crystal, symmetry, case, method, remark, result
TiMo2SnS8, C2/m, uniaxially strained by +0.75% along [100], DFT-PBE, -, density of states within about 0.4 eV of the Fermi level 0.468 states/eV per atom
Nb5ZrN6, P-3m1, -, DFT-PBEsol, -, density of states within about 0.4 eV of the Fermi level 0.452 states/eV per atom
AgSbOTe, P3m1, -, DFT-PBE, -, density of states within about 0.4 eV of the Fermi level 0.403 states/eV per atom
Zr4V4W3Re, C2/m, uniaxially strained by -1% along [100], DFT-PBE, -, "density of states within about 0.4 eV of the Fermi level 0.960 states/eV per atom; energy relative to the unstrained cell 0.770 meV/atom; uniaxial stress, positive in tension -1.431 GPa"
RbAgCuBr4, P4_2/mmc, -2% (100) biaxial strain, DFT-PBEsol, -, "density of states within about 0.4 eV of the Fermi level 0.191 states/eV per atom; energy relative to the unstrained cell 2.404 meV/atom; mean in-plane stress, positive in tension -0.547 GPa"
In10GaSn, C2, -1.2% (001) biaxial strain, DFT (r2SCAN), -, density of states within about 0.4 eV of the Fermi level 0.443 states/eV per atom
ordered PdTe0.5Se1.5, Pc, -1.5% (001) biaxial strain, optB86b-vdW, -, density of states within about 0.4 eV of the Fermi level 0.565 states/eV per atom
Au2Ag3In5Sn2, Cm, +1% (001) biaxial strain, vdW-DF-C09, -, density of states within about 0.4 eV of the Fermi level 0.359 states/eV per atom
Pd6Ge2Si, P-62c, -, DFT-PBE, -, density of states within about 0.4 eV of the Fermi level 0.237 states/eV per atom; energy relative to the P-62m order with 50% unlike pairs 31.82 meV/atom
TiNbC2, R-3m, -, DFT (LDA), -, density of states within about 0.4 eV of the Fermi level 0.325 states/eV per atom
ordered IrNi3Ge0.5Si3.5, Pm, +1% (001) biaxial strain, DFT-PBEsol, -, "density of states within about 0.4 eV of the Fermi level 0.270 states/eV per atom; energy relative to the unstrained cell 2.218 meV/atom; mean in-plane stress, positive in tension 2.834 GPa"
CrTi6C4Al, P-6m2, -, DFT (r2SCAN), -, density of states within about 0.4 eV of the Fermi level 0.386 states/eV per atom; spin polarisation near the Fermi level 6.96 %; largest spin moment on one atom 3.283 μB
VCoSi, Pnma, -2% (100) biaxial strain, DFT-PBE, -, "density of states within about 0.4 eV of the Fermi level 0.724 states/eV per atom; energy relative to the unstrained cell 12.44 meV/atom; mean in-plane stress, positive in tension -8.310 GPa"
NbMo2WSe8, Pmm2, +1.5% (010) biaxial strain, GFN1-xTB (tight binding), -, "density of states within about 0.4 eV of the Fermi level 0.394 states/eV per atom; energy relative to the unstrained cell 4.345 meV/atom; mean in-plane stress, positive in tension 2.235 GPa"
ordered Ba0.75Sr0.25CoO3, Pm, spin-restricted, DFT-PBE, doubtful, density of states within about 0.4 eV of the Fermi level 0.688 states/eV per atom
La3TiAl2O9, P4/mmm, -, DFT-PBEsol, -, density of states within about 0.4 eV of the Fermi level 0.192 states/eV per atom; spin polarisation near the Fermi level 30.14 %; largest spin moment on one atom 0.490 μB
Nb3S4, P6_3/m, -, revPBE, doubtful, density of states within about 0.4 eV of the Fermi level 0.384 states/eV per atom
Al8C3Si3, Cm, +3% (001) biaxial strain, DFT-PBEsol, -, "density of states within about 0.4 eV of the Fermi level 0.238 states/eV per atom; energy relative to the unstrained cell 9.365 meV/atom; mean in-plane stress, positive in tension 1.886 GPa"
TiTaC, Imma, -, DFT-PBEsol, -, density of states within about 0.4 eV of the Fermi level 0.632 states/eV per atom
Ca2In, Pnma, +2% (001) biaxial strain, PBE+D3(BJ), -, density of states within about 0.4 eV of the Fermi level 0.786 states/eV per atom
GeS2, Pa-3, -, DFT (LDA), -, density of states within about 0.4 eV of the Fermi level 0.404 states/eV per atom; energy relative to the P42/nmc structure 247.7 meV/atom
Pt7NiGe3Si5, Pm, +1.2% (001) biaxial strain, DFT (r2SCAN), -, density of states within about 0.4 eV of the Fermi level 0.251 states/eV per atom
Ta2Nb3TiC6, Pm, -, DFT-PBEsol, -, density of states within about 0.4 eV of the Fermi level 0.335 states/eV per atom
Ga3N2Sb, P3m1, in the unit cell of Ga3N2As, DFT-PBEsol, -, density of states within about 0.4 eV of the Fermi level 0.251 states/eV per atom
Mn2PtGa, Pmmm, uniaxially strained by -1% along [010], DFT-PBEsol, -, "density of states within about 0.4 eV of the Fermi level 0.773 states/eV per atom; largest spin moment on one atom 3.063 μB; energy relative to the unstrained cell 0.598 meV/atom; uniaxial stress, positive in tension -1.356 GPa"
KCoNiIn9, P-6m2, -1.2% biaxial strain in the (10-10) plane, TPSS, "doubtful: the k-mesh, or the interpolation on it, may be too coarse", density of states within about 0.4 eV of the Fermi level 0.317 states/eV per atom
Al4HfZrC5, R3m, "(0001) plane strained biaxially by +2.4%, remaining dimensions unchanged", vdW-DF2, -, density of states within about 0.4 eV of the Fermi level 0.152 states/eV per atom
HfZr5N6, C2/m, +4.5% [010]/[001] shear strain, DFT-PBEsol, -, density of states within about 0.4 eV of the Fermi level 0.300 states/eV per atom; energy relative to the unstrained cell 12.63 meV/atom; shear stress 7.521 GPa
V3CrO8, Immm, -, DFT (LDA), -, density of states within about 0.4 eV of the Fermi level 0.489 states/eV per atom; spin polarisation near the Fermi level 65.92 %; largest spin moment on one atom 2.352 μB
Mn2FeTe3, R32, -0.75% (0001) biaxial strain, DFT-PBEsol, -, density of states within about 0.4 eV of the Fermi level 1.025 states/eV per atom; spin polarisation near the Fermi level -41.56 %; largest spin moment on one atom 3.578 μB
Mn2FeNi9, Cmmm, -, DFT (LDA), -, density of states within about 0.4 eV of the Fermi level 1.014 states/eV per atom; spin polarisation near the Fermi level 2.08 %; largest spin moment on one atom 2.889 μB
Mo3VS7Se, Cm, -, PBE+D3(BJ), doubtful, density of states within about 0.4 eV of the Fermi level 0.256 states/eV per atom